Calculated properties

In the lab, unstrained Bi2Se3 (tetradymite, R-3m) shows a band gap of 0.27 eV (298 K).
Task: estimate the DFT (LDA) result for rhombohedral Bi2Se3 (R-3m) (+2% biaxial strain in the (0001) plane, other dimensions held) (remark: doubtful: the gap is so narrow that the bands may be crossed or inverted).
Answer: calculated direct gap Eg,dir 0.038 eV